DFT results

LDA predicts that ScVTa₂O₈ (P2) (+3% biaxial strain in the (001) plane) has a density of states within about 0.4 eV of the Fermi level of 0.318 states/eV per atom, a spin polarisation near the Fermi level of 99.97 % and a largest spin moment on one atom of 1.723 μB.

r²SCAN+D3(BJ) predicts that NaHSe (C2/m) has a hole mass (harmonic mean over directions) of 1.152 m_e, a median energy of the optical transitions of 7.290 eV and an energy relative to the P4/nmm structure of 42.55 meV/atom.

When unstrained InN (P63mc) is measured, the band gap is 0.7 eV (approximate). HSE06 gives indium nitride (InN) (P4₂/mnm) (-1% biaxial strain in the (001) plane) a computed smallest direct gap of 0.876 eV, an energy relative to the unstrained cell of 2.029 meV/atom and a mean in-plane stress, positive in tension of -1.852 GPa.

HSE06 gives Pb₂CdZnSe₄ (Pm) (at 1 GPa) a computed smallest direct gap of 2.378 eV.

SCAN predicts that InAlSb₂ (P3m1) has a volume of 31.9 Å³ per atom.

PET-OMat-S (machine-learned potential) gives Y₂Mn₃RuSi₄ (P-4m2) a formation energy of -0.71 eV per atom.

r2SCAN predicts that Y2HfO5 (Cmcm) (-1.2% biaxial strain in the (001) plane) has a hole mass (harmonic mean over directions) of 1.682 m_e, an energy relative to the unstrained cell of 4.730 meV/atom and a mean in-plane stress, positive in tension of -3.929 GPa.

HSE06 gives Sn₆SSeTe₄ (Cm) a computed smallest direct gap of 0.305 eV.